Simulation summary

crystal & symmetry & theory & remark & mixing energy relative to Li$_2$SbNbO$_6$ and Na$_2$SbNbO$_6$ in the R3 structure [meV atom⁻¹] \\
\hline
NaLiSbNbO6 & R3 & DFT-PBEsol & doubtful: it includes the strain energy of another functional's geometry & 17.91 \\
Na3LiSb2Nb2O12 & R3 & DFT-PBE & doubtful: the cell and its end members may not have kept one structure & 15.04 \\